Simulation summary

InBP2 [No. 160], (11-20) surface plane, film 7.4 angstroms in thickness; rSCAN (remark: doubtful: it includes the strain energy of another functional's geometry); specific surface energy: 0.24 J/m^2
Al2PAs [R-3m], (11-20) surface, 16.4 Å film; PBE; specific surface energy: 0.77 J/m^2
Ga3Os [No. 136], (001) surface plane, film 13.5 angstroms in thickness; PBEsol; specific surface energy: 2.13 J/m^2
B2 HfCo [Pm-3m], (110) surface, 6.7 Å film; PW91 (remark: doubtful: it includes the strain energy of another functional's geometry); specific surface energy: 1.88 J/m^2